Calculations on a Si dangling bond (backed by two Si and one O) near the interface of La-doped HfO2/SiO2 on Si(001) (0.5 Å into the Si from interface 1, the upper (001) face of Si against SiO2) with TASK (remark: one site in one model; one charge is only metastable; the same calculation in HSE06 failed its lab check) yield a thermodynamic transition level ε(+1/0) relative to the Si valence band maximum of -0.17 eV.
Calculations on a regular Si-Si bond with added F near the interface of SiO2 on Si(001) (0.2 Å into the amorphous SiO2 from interface 2) with r2SCAN (remark: one site in one model; a metastable level in HSE06; the passivant doesn't stay bonded at the defect; the same calculation in HSE06 missed its lab check) yield a thermodynamic transition level ε(+1/0) relative to the Si valence band maximum of 0.40 eV and a thermodynamic transition level ε(0/-1) relative to the Si valence band maximum of 0.25 eV.
With HISS, we obtain for oxygen vacancy (V_O) in the vicinity of the HfO₂/Si(001) interface (5.3 Å into the amorphous HfO2 from interface 1, the upper (001) face of Si against HfO2, at a site bonded to 3 Hf) (remark: one site in one model; one charge is only metastable; the glass itself may hold the carrier; the same calculation in HSE06 missed its lab check) a thermodynamic transition level ε(+1/0) relative to the Si valence band maximum of 1.92 eV.
Calculations on an O vacancy with added H near the interface of Si4O5N2 on Si(001) (0.3 Å into the amorphous Si4O5N2 from interface 1) with TASK (remark: one site in one model; its depth differs with its charge; the same calculation in HSE06 missed its lab check) yield a thermodynamic transition level ε(0/-1) relative to the Si valence band maximum of 0.61 eV.
Calculations on oxygen vacancy (V_O) in the vicinity of the Al₂O₃/Si(001) interface (3.8 Å into the amorphous Al2O3 from interface 2, the lower (001) face of Si against Al2O3, at a site bonded to 3 Al) with HSE06 (remark: one site in one model; one charge is only metastable; includes a wider rearrangement of the stack; not converged with the cell's size; this method missed its lab check) yield a thermodynamic transition level ε(+1/0) relative to the Si valence band maximum of -0.07 eV, a thermodynamic transition level (+1/0), energy below the conduction band minimum of Si of 1.20 eV, a trap energy ET − EV for the +1/0 transition, with respect to the a-Al₂O₃ valence band of 3.04 eV and a thermodynamic transition level (+1/0), energy below the conduction band minimum of amorphous Al₂O₃ of 2.39 eV.
With r2SCAN, we obtain for H interstitial close to the Si(001)/Si₃N₄ interface (1.5 Å into the amorphous Si3N4 from interface 1, bonded to 1 N at charge +1, bonded to 1 Si at charge -1) (remark: one site in one model; the same calculation in HSE06 missed its lab check) a thermodynamic transition level ε(+1/-1) relative to the Si valence band maximum of 0.58 eV.
Calculations on an O vacancy near the interface of Hf₀.₅Zr₀.₅O₂/SiO₂ on the Si(001) substrate (0.8 Å into the amorphous SiO2 from interface 3, the second interface of SiO2 with Hf0.5Zr0.5O2, at a site bonded to 1 Hf + 1 Si + 1 Zr) with HISS (remark: one site in one model; the defect moves or rebonds away from this site; not converged with the cell's size; the same calculation in HSE06 missed its lab check) yield a thermodynamic transition level ε(+2/0) relative to the Si valence band maximum of 0.04 eV.